First-principles data

ZnInGaO4 (indium gallium zinc oxide) (R3m, #160), Na(In)
functional: r2SCAN with HSE06 band edges + a polaron self-interaction correction
0–0 transition energy for electron capture starting from charge state -1: 1.94 eV
relaxation energy for electron capture in charge state -1: 0.80 eV
mean phonon energy ħω for electron capture at q = -1: 56 meV
lower-bound estimate of the Huang–Rhys parameter S for electron trapping in charge state -1: 14.1
configuration-coordinate crossing-point barrier for electron capture by the -1 charge state: 0.41 eV
emission FWHM at 300 K for electron capture in charge state -1: 0.56 eV

ferroelectric LiTaO3 (R3c), W on Li's site
functional: DD-RSH-CAM
remark: an unsure finite-size correction
zero-phonon line for hole capture in charge state +4: 3.78 eV
reorganisation energy λ for hole capture by a centre of charge +4: 1.31 eV
mean phonon energy E_ph for capture of a hole by the +4 charge state: 78 meV
Huang–Rhys factor (lower bound) for hole capture in the +4 charge state: 16.8
classical nonradiative hole-trapping barrier (defect charge +4 before capture): 1.16 eV
peak emission energy E_em for hole capture at charge +4 (if radiative): 2.47 eV

tungstenite (tungsten disulphide) (P63/mmc, #194), Na(W)
functional: DD-RSH-CAM
zero-phonon line for hole capture in charge state -2: 1.00 eV
reorganisation energy λ for hole capture by a centre of charge -2: 0.04 eV
peak emission energy E_em for hole capture at charge -2 (if radiative): 0.96 eV
emission linewidth at 300 K for hole capture by the -2 charge state: 0.11 eV

HfZrO4 (Cmmm), H on O's site, on the 4g site with 1 Hf + 2 Zr neighbours at a mean 2.10 Å
functional: r2SCAN with HSE06 band edges + a polaron self-interaction correction
remark: the carriers may be the host's own; this method missed its lab check on levels
zero-phonon line for hole capture in charge state 0: 4.48 eV
reorganisation energy λ for hole capture by a centre of charge 0: 0.94 eV
mean phonon energy E_ph for capture of a hole by the 0 charge state: 74 meV
Huang–Rhys factor (lower bound) for hole capture in the 0 charge state: 12.7
classical nonradiative hole-trapping barrier (defect charge 0 before capture): 3.34 eV
emission linewidth at 300 K for hole capture by the 0 charge state: 0.66 eV

Dy2O3 (Ia-3), Si on O's site
functional: HSE06 hybrid DFT
zero-phonon line for hole capture in charge state +3: 3.19 eV
reorganisation energy λ for hole capture by a centre of charge +3: 0.90 eV
mean phonon energy E_ph for capture of a hole by the +3 charge state: 50 meV
Huang–Rhys factor (lower bound) for hole capture in the +3 charge state: 17.9
classical nonradiative hole-trapping barrier (defect charge +3 before capture): 1.46 eV
peak emission energy E_em for hole capture at charge +3 (if radiative): 2.29 eV

α-SnO (P4/nmm), interstitial Ru
functional: DD-RSH-CAM
remark: an unsure finite-size correction; a lower state may be missing; a charge may not be stable; this method missed its lab check on levels
zero-phonon line for hole capture in charge state +1: 0.28 eV
reorganisation energy λ for hole capture by a centre of charge +1: 0.64 eV
mean phonon energy E_ph for capture of a hole by the +1 charge state: 24 meV
classical nonradiative hole-trapping barrier (defect charge +1 before capture): 0.05 eV

2H-WSe2 (P63/mmc), C on W's site
functional: r2SCAN+rVV10 with HSE06 band edges
0–0 transition energy for electron capture starting from charge state 0: 0.80 eV
relaxation energy for electron capture in charge state 0: 0.07 eV
emission FWHM at 300 K for electron capture in charge state 0: 0.14 eV

germanium-I, Mn(i)
functional: r2SCAN with HSE06 band edges
remark: an unsure finite-size correction; a lower state may be missing; a charge may not be stable; this method missed its lab check on levels
0–0 transition energy for electron capture starting from charge state +2: 0.48 eV
relaxation energy for electron capture in charge state +2: 0.08 eV
mean phonon energy ħω for electron capture at q = +2: 23 meV
lower-bound estimate of the Huang–Rhys parameter S for electron trapping in charge state +2: 3.6
configuration-coordinate crossing-point barrier for electron capture by the +2 charge state: 0.48 eV
emission FWHM at 300 K for electron capture in charge state +2: 0.16 eV

zinc-blende Ge0.5Si0.5 (F-43m, #216), As(i)
functional: HSE06 hybrid DFT
remark: a lower state may be missing; this method missed its lab check on levels
0–0 transition energy for electron capture starting from charge state +1: 0.58 eV
relaxation energy for electron capture in charge state +1: 0.23 eV
mean phonon energy ħω for electron capture at q = +1: 22 meV
lower-bound estimate of the Huang–Rhys parameter S for electron trapping in charge state +1: 10.7
configuration-coordinate crossing-point barrier for electron capture by the +1 charge state: 0.13 eV
luminescence peak if a centre of charge +1 captures an electron radiatively: 0.35 eV

YAG (yttrium aluminum garnet) (Ia-3d, #230), Cl(O)
functional: DD-RSH-CAM
remark: a lower state may be missing; a charge may not be stable; this method missed its lab check on levels
zero-phonon line for hole capture in charge state 0: 7.21 eV
reorganisation energy λ for hole capture by a centre of charge 0: 1.06 eV
mean phonon energy E_ph for capture of a hole by the 0 charge state: 63 meV
Huang–Rhys factor (lower bound) for hole capture in the 0 charge state: 16.8
classical nonradiative hole-trapping barrier (defect charge 0 before capture): 8.92 eV
peak emission energy E_em for hole capture at charge 0 (if radiative): 6.15 eV

B-Nb2O5 (C2/c), Sn on Nb's site
functional: r2SCAN with HSE06 band edges + a polaron self-interaction correction
remark: a charge may not be stable; this method missed its lab check on levels
0–0 transition energy for electron capture starting from charge state 0: 3.06 eV
relaxation energy for electron capture in charge state 0: 1.29 eV
mean phonon energy ħω for electron capture at q = 0: 50 meV
lower-bound estimate of the Huang–Rhys parameter S for electron trapping in charge state 0: 25.5
configuration-coordinate crossing-point barrier for electron capture by the 0 charge state: 0.61 eV
emission FWHM at 300 K for electron capture in charge state 0: 0.69 eV

BN (boron nitride) (F-43m, #216), Zn(i)
functional: r2SCAN with HSE06 band edges
remark: a lower state may be missing; the guest may have taken a host atom's site
0–0 transition energy for electron capture starting from charge state +1: 3.00 eV
relaxation energy for electron capture in charge state +1: 2.02 eV
mean phonon energy ħω for electron capture at q = +1: 59 meV
lower-bound estimate of the Huang–Rhys parameter S for electron trapping in charge state +1: 34.1
configuration-coordinate crossing-point barrier for electron capture by the +1 charge state: 0.12 eV
emission FWHM at 300 K for electron capture in charge state +1: 0.90 eV

ordered In0.125Al0.875N (Cm, #8), W(i), an ordered alloy
functional: DD-RSH-CAM
remark: a lower state may be missing; this method missed its lab check on levels
zero-phonon line for hole capture in charge state +2: 2.65 eV
reorganisation energy λ for hole capture by a centre of charge +2: 0.64 eV
mean phonon energy E_ph for capture of a hole by the +2 charge state: 82 meV
Huang–Rhys factor (lower bound) for hole capture in the +2 charge state: 7.8
classical nonradiative hole-trapping barrier (defect charge +2 before capture): 1.58 eV
peak emission energy E_em for hole capture at charge +2 (if radiative): 2.01 eV

Si2CN4 (Aea2), B on C's site
functional: HSE06 hybrid DFT
remark: not checked against measurements
0–0 transition energy for electron capture starting from charge state 0: 4.18 eV
relaxation energy for electron capture in charge state 0: 0.71 eV
mean phonon energy ħω for electron capture at q = 0: 105 meV
lower-bound estimate of the Huang–Rhys parameter S for electron trapping in charge state 0: 6.8
configuration-coordinate crossing-point barrier for electron capture by the 0 charge state: 4.22 eV
luminescence peak if a centre of charge 0 captures an electron radiatively: 3.47 eV

zinc-blende silicon carbide, Pt(Si)
functional: r2SCAN with HSE06 band edges
0–0 transition energy for electron capture starting from charge state +2: 1.32 eV
relaxation energy for electron capture in charge state +2: 0.30 eV
mean phonon energy ħω for electron capture at q = +2: 85 meV
lower-bound estimate of the Huang–Rhys parameter S for electron trapping in charge state +2: 3.5
configuration-coordinate crossing-point barrier for electron capture by the +2 charge state: 0.89 eV
emission FWHM at 300 K for electron capture in charge state +2: 0.39 eV

cubic strontium titanium oxide, As(O)
functional: r2SCAN with HSE06 band edges
remark: this method missed its lab check on levels
zero-phonon line for hole capture in charge state -1: 2.45 eV
reorganisation energy λ for hole capture by a centre of charge -1: 0.73 eV
mean phonon energy E_ph for capture of a hole by the -1 charge state: 67 meV
Huang–Rhys factor (lower bound) for hole capture in the -1 charge state: 11.0
classical nonradiative hole-trapping barrier (defect charge -1 before capture): 1.01 eV
emission linewidth at 300 K for hole capture by the -1 charge state: 0.56 eV